We ran PBE+D3(BJ) on a two-dimensional structure of Sb4SSe2Te3 (#8) (2 monolayers) (remark: doubtful) and found that its IP is 5.13 eV. We ran SCAN on a two-dimensional structure of Hf2S2TeSe and found that its IP is 5.46 eV.